Calculated properties

At the r2SCAN+rVV10 with HSE06 band edges level, F on S's site in Bi2TeS2 (R3m) (site 3a at 0 0 0.83) shows a (0/+1) CTL above the VBM of 1.15 eV and a (0/+1) CTL below the CBM of 0.00 eV.

At the r2SCAN level, Mn2CoGe (010) (Imm2) (Mn2CoGe termination above Mn2CoGe) shows a surface energy σ of 1.5 J m-2.

According to r2SCAN with HSE06 band edges, F_{O} in Ra2B5O9I (Pnn2) (4c position, (x, y, z) = (0.06, 0.28, 0.42), growth chemical potentials minimizing the defect's E_form) has an E_form at the VBM (q = +1) of -1.03 eV and an E_form at the VBM (q = -1) of 8.73 eV.

At the r2SCAN+U level, the (01-12) surface of AgCoF3 (R-3c) (ending in AgF over F, from the bulk band edges) shows an electron affinity χ of 4.1 eV.

According to r2SCAN, YMg10Ag2 (011) (Fmmm) (YMg4 termination above Mg) has a workfunction of 3.8 eV.

According to r2SCAN, a random alloy of ScPd2Sn0.5Al0.5 (Fm-3m) has a mixing enthalpy of -2.5 meV/atom, a symmetric Margules parameter W of -0.041 eV per shared site, a ρ_calc of 8.20 g/cc and a relative volume deviation from Vegard's law of 0.2 %.

According to r2SCAN+rVV10 with HSE06 band edges, V_{O} in sodium dipotassium citrate (P-1) (chemical potentials from equilibrium with the compound's decomposition products, position 2i, (x, y, z) = (0.41, 0.09, 0.2)) (remark: further charges may be stable) has an E_form at the VBM (q = +2) of -0.79 eV, an E_form at the VBM (q = +1) of -0.60 eV and an E_form at the VBM (q = 0) of -0.04 eV.

According to DD-RSH-CAM, La_{Zr} in HZO (Cmmm) (remark: further charges may be stable) has a (0/+1) CTL above the VBM of 0.92 eV, a (0/+1) CTL below the CBM of 5.52 eV, a (-1/0) CTL above the VBM of 1.32 eV and a (-1/0) CTL below the CBM of 5.13 eV.